DFT results

[RPA@PBEsol//r2SCAN+rVV10] monoclinic HfO2 with 10.7 S-for-O substitutions per nm² on its originally clean (-111) facet, reaction O(surface) + H2S(g) → S(surface) + H2O(g), cell area 1.31 nm² (remark: not checked against measurements; a rebuilt layer, which a real surface needn't reach): avg. reaction energy, zero to current coverage = 0.52 eV
[rev-vdW-DF2//r2SCAN+rVV10] Al(110) + 13.3 F/nm² (adsorbed on the bare surface), reaction HF(g) → F(surface) + 1/2 H2(g), cell area 0.90 nm² (remark: r2SCAN+rVV10 missed its lab check; a rebuilt layer, which a real surface needn't reach): avg. reaction energy, zero to current coverage = -1.87 eV
[r2SCAN+rVV10] Si(100)-p(2×2) + 13.5 H/nm², adsorbed on the bare buckled-dimer surface, reaction 1/2 H2(g) → H(surface), cell area 1.18 nm² (remark: this method missed its lab check on metals; a rebuilt layer, which a real surface needn't reach): avg. reaction energy, zero to current coverage = -0.56 eV, mean energy of reaction for raising the coverage from 10.2 per nm² to this value = 0.04 eV
[rev-vdW-DF2//r2SCAN+rVV10] Cu(100) + 15.8 O/nm² (adsorbed on the bare surface), reaction H2O(g) → O(surface) + H2(g), cell area 1.01 nm² (remark: r2SCAN+rVV10 missed its lab check; a rebuilt layer, which a real surface needn't reach; r2SCAN+rVV10's magnetism here may be an artefact): avg. reaction energy, zero to current coverage = 1.00 eV